formula & space group & system & functional & remark & result \\
\hline
LiF (100) & - & ligand transfer F* + Hacac → acac* + HF, which hands acac to a top Li atom (originally bonded to 5 F), periodic surface cell, 1.18 nm² in area & rev-vdW-DF2//r2SCAN+rVV10 & not checked against measurements & ΔE$_{ads}$ before reaction (negative if bound) -0.50 eV \\
the gas-phase abstraction Ti(CH3)Cl3 + O → Ti(CH2)Cl3 + OH & - & - & transition-state theory with Eckart tunneling on r2SCAN-D4//ωB97X-D3(BJ) & not checked against measurements; a lower saddle may exist & log₁₀[k$_∞$(100 °C)/(cm³ molec⁻¹ s⁻¹)] -9.7; log₁₀[k$_∞$(200 °C)/(cm³ molec⁻¹ s⁻¹)] -10.0; log₁₀[k$_∞$(300 °C)/(cm³ molec⁻¹ s⁻¹)] -10.2; log₁₀[k$_∞$(400 °C)/(cm³ molec⁻¹ s⁻¹)] -10.4 \\
uncovered (111) face of rhodium & - & surface Rh atom (bonded to 9 Rh, and to C of the adsorbate; 0.2 Å above the adsorbate-free surface's top heavy atom) beside reacted Cr(CO)6 (split into C4CrO4 (on Rh) and 2 × CO (on Rh)), adsorbed at an areal density of 1.01/nm² & PBEsol ΔSCF on r2SCAN+rVV10 geometries & its lab check passed, but had no case like this; other products may be lower & Rh 3d5/2 binding energy (referenced to the Fermi level, calibrated to one measured line) 307.59 eV; XPS chemical shift of Rh 3d5/2 from the substrate component 0.37 eV \\
bare Ir(111) & - & Hf atom (bonded to 3 N and C, and to 2 Ir of the surface) of intact adsorbed HfCp(NMe2)3, coverage 0.98 per nm² & r2SCAN on r2SCAN+rVV10 geometries & partly dissociated, with a bond stretched by over 18% & ground-state QTAIM charge of Hf 2.15 e; Bader charge of Hf with the core hole (hole charge included) 1.90 e; core-hole-induced increase in the adsorbate's Bader electron count (overestimates CT) 1.09 \\
amorphous oxide with a metal composition of In:Ga:Zn = 2:1:2 & - & O atom (bonded to 1 In, 1 Ga and 2 Zn; 2.91 Å from the defect) at interstitial H (charge -1; as H on metal; nearest metals In at 1.8 Å, Zn at 1.9 Å, Ga at 2.7 Å, Zn at 2.8 Å and In at 3.6 Å) & LAK on r2SCAN geometries & such values missed their lab check; a learned potential made the glass; usually not the lowest form at this charge; includes a lasting rearrangement of the glass & ¹⁷O quadrupole coupling constant (C_Q) -2.81 MHz \\
Ti/RuAl(110) (single adatom, bare surface) & - & - & transition-state theory on RPBE with rev-vdW-DF2's prefactor & the same calculation in r2SCAN+rVV10 missed its lab check on barriers & jump rate per path along the easiest diffusion direction at 25 °C 1.4e-06 s⁻¹; jump rate per path along the easiest diffusion direction at 100 °C 0.010 s⁻¹; jump rate per path along the easiest diffusion direction at 250 °C 250 s⁻¹; jump rate per path along the easiest diffusion direction at 400 °C 68000 s⁻¹ \\
polar orthorhombic HfO$_2$ & Pca2$_1$, No. 29 & nearest-neighbor Si$_{Hf}$–Vac$_{O}$ pair, charge -3, spin 1/2, on the O site with 3 Hf at a mean 2.10 Å, about C1 symmetry, nucleus: O with 4 Hf at 2.14 to 2.23 Å, 3.47 Å from the atom with the most spin & r2SCAN on HSE06 geometries & the electron may be partly the host's own & ¹⁷O quadrupolar coupling constant C$_Q$ 1.26 MHz; Voronoi spin population of the atom 0.061 electrons \\
diamond(111), with one H on each top C atom, after adsorbing 2.3 O per nm² & - & 0.88 nm² cell & r2SCAN+rVV10 & from a provisional projection & O–C ICOHP averaged over added O coordinated to 1 C and 1 H -11.34 eV; mean O-C bond order ICOBI for added O bonded to 1 C and 1 H 0.93; O–H ICOHP averaged over added O coordinated to 1 C and 1 H -9.50 eV; mean ICOBI bond order per O–H bond for added O bonded to 1 C and 1 H 0.78 \\
reaction of NbH$_3$F$_2$ with H$_2$ to form NbH$_4$F and HF in the gas phase & - & - & ωB97X-D3(BJ) & - & interatomic distance R(Nb-H) of the newly created bond in the first product 1.70 Å; MBO(Nb–H) for the new bond in the first product 0.95; Hirshfeld charge of Nb in the first product 0.75 e; length of the newly formed H–F bond in the second product 0.93 Å; MBO of the newly formed H–F bond in product 2 0.97 \\
gaseous formic acid (HCOOH) & - & O atom (bonded to H and C), gas phase, single molecule & all-electron r2SCAN ΔSCF on r2SCAN+rVV10 geometries & - & O 1s XPS peak shift in binding energy, referenced to O with 2 bonded H neighbours in H$_2$O vapour 0.87 eV \\
monoclinic ZrO$_2$ & P2$_1$/c, No. 14 & Sc$_{Zr}$, optimal growth conditions for doping, Sc at -8.01 eV and Zr at -9.04 eV on a chemical-potential scale where the pure elements are 0 & r2SCAN with HSE06 band edges & not checked against measurements & defect formation energy at the valence band maximum (q = +1) 0.77 eV \\
bare h-La$_2$O$_3$(0001) & - & band of the rock of CH3 bonded to N (the 2nd highest in wavenumber of 4 such; 2 modes per cell) at the reacting site after the step SiMe3(NMe2) → SiMe3* + NMe2*, computational cell 1.2 nm² in area & rev-vdW-DF2 & such values missed their lab check in r2SCAN+rVV10; the product may have lower forms & intensity-weighted average harmonic wavenumber 1104 cm⁻¹ \\
amorphous In-Ga-O with In:Ga = 1:5 & - & O atom (bonded to 3 Ga; 1.77 Å from the defect) at interstitial H (charge -1; as a hydroxyl; nearest metals Ga at 2.4 Å, Ga at 2.5 Å, In at 2.6 Å, Ga at 3.0 Å and Ga at 3.1 Å) & LAK on r2SCAN geometries & such values missed their lab check; a learned potential made the glass; metals trap two of the electrons, and in HSE06 such forms are almost never as stable as charge +1 & ¹⁷O quadrupole coupling constant (C_Q) 4.10 MHz \\
cubic RhAl & Pm$\bar{3}$m, No. 221 & Cu diffusion via vacancies, occupying the Al lattice site, associated with a missing Al atom & PBEsol on r2SCAN geometries & the same calculation in r2SCAN missed its lab check & activation energy of diffusion at a fixed vacancy concentration 2.53 eV \\
HfO2/nitrided SiO2 on Si(001) & - & Si atom (bonded to 1 F at 1.60 Å, 1 O at 1.64 Å and 2 Si at 2.35 Å; bonded to the added F; 0.5 Å into the Si from the Si/SiO2 interface at the channel's lower face) at a Si dangling bond (backed by two Si and one O) with added F (charge 0; 0.2 Å into the amorphous SiO2 from the Si/SiO2 interface at the channel's lower face) in a stack & r2SCAN ΔSCF on HSE06 geometries & atoms' shifts narrowly missed their lab check; one small model of the interface; the frozen core made Si's shifts 12% too large in test molecules & E$_B$(Si 2p, with defect) − E$_B$(Si 2p, same atom without defect) 0.84 eV \\
a free-standing (101) film of 6 cation layers cut from tetragonal (P42/nmc) Hf0.5Zr0.5O2 & - & indexed on a 3.6 × 3.6 × 5.2 Å cell, Hf and Zr in alternate planes, bare, doped with 1 Zn for Hf and 1 O vacancy per 45 Å² cell, dopants in the second cation layer & r2SCAN on r2SCAN+rVV10 geometries & not checked against measurements; the doped film is only metastable & Zn substitution energy, wurtzite ZnO in, monoclinic HfO$_2$ out 0.388 eV per Zn; doping-induced change in the vacuum level difference (dopant-side surface minus opposite surface) -0.90 eV \\
F on N's site with added H near the interface of Si3N4 on the polar faces of GaN & - & interface 1 (Si$_3$N$_4$ on Ga-polar GaN(0001)), 3.2 Å into the GaN & r²SCAN & one site in one model; a metastable level in HSE06; its depth differs with its charge; the same calculation in HSE06 missed its lab check & trap energy E$_T$ − E$_V$ for the +3/+2 transition, with respect to the GaN valence band 1.73 eV \\
a-In$_2$O$_3$ & - & O atom (bonded to 4 In; to 3 In without the defect; 2.72 Å from the defect) at an O vacancy with one H 3.3 Å away (charge -1; as H on metal; the missing O was bonded to 3 In; the metals nearest to the vacant site are In at 1.4 Å, In at 1.9 Å, In at 2.3 Å, In at 3.1 Å and In at 3.8 Å) & r²SCAN & not checked against measurements; a learned potential made the glass; metals trap two of the electrons, and in HSE06 such forms are almost never as stable as charge +1; without the cell's charged background, about 0.2 eV higher per unit of positive charge; with the core hole its sign may differ & initial-state oxygen 1s core-electron binding energy minus its mean value in the film without defects -0.27 eV; initial-state O 1s core-level binding energy shift relative to the same atom in the defect-free structure 0.15 eV \\
γ-InSe & R3m & interstitial Ni, with the pure elements as reservoirs & r2SCAN+rVV10 with HSE06 band edges & a lower state may be missing; not checked against measurements & defect formation enthalpy with the Fermi energy at midgap 1.15 eV; equilibrium charge state for a mid-gap Fermi level 0.00 e \\
SiHCl2 adsorbed on Si-terminated MnP-type RhSi(011) (axes b < a < c) precovered with 4.4 PF3 per nm² & - & slab area 1.58 × 10⁻¹⁴ cm² per cell & optB88-vdW//rev-vdW-DF2 & the same calculation in rev-vdW-DF2 missed its lab check on clean surfaces; an adsorbed state may be short-lived & ΔE$_{ads}$ relative to the clean surface (positive = weaker adsorption) 1.23 eV \\
reaction Pt(CH2CHCH2)2* + H* → Pt(CH2CHCH2)* + CH3CHCH2* on Si-terminated PtSi(011) (axes b < a < c) precovered with 2.5 H per nm² & - & slab area 1.58 × 10⁻¹⁴ cm² per cell & RPBE//rev-vdW-DF2 & the barrier may be too low, as DFT didn't follow the whole path; DFT didn't follow the whole path & reaction barrier referenced to the separately adsorbed reactants 1.87 eV \\
bulk GaP (F-43m) in which 1.56% of the phosphorus sites are occupied by silicon (impurity density 3.9×10²⁰ cm⁻³) & - & regularly spaced neutral dopants, constrained to the pristine r2SCAN cell & r²SCAN & the same calculation in HSE06 missed its lab check & relative SOC shift of the hole optical mass in the pristine crystal under equivalent rigid-band hole doping 7 % \\
MgO & - & nearest-neighbor Ga$_{Mg}$–Li$_{Mg}$ pair, charge +1, spin 1/2, about Cs symmetry, nucleus: Mg with 6 O at 2.00 to 2.22 Å, 2.22 Å from the atom with the most spin & PBEsol on HSE06 geometries & HSE06, which gave the structure, may spread the hole too far & C$_Q$(²⁵Mg) 1.64 MHz; Voronoi spin population of the atom 0.003 electrons \\
GeS$_2$ (amorphous) & - & reaction S-S + H2O → S-OH + H-S of one molecule with one S-S bond, at one 2.05 Å bond picked as typical, with the attacked S bonded to 1 S and 1 Ge, and the leaving S to 1 S and 1 Ge at an angle of 101° to the bond, in the product & r2SCAN+rVV10 & a learned potential made the glass & d(S_attacked–S_leaving) 3.03 Å; separation between the S under attack and the incoming molecule's O 1.66 Å; O–H distance (O from the molecule, H the transferred atom) 4.86 Å; r(leaving S···transferred H) 1.36 Å \\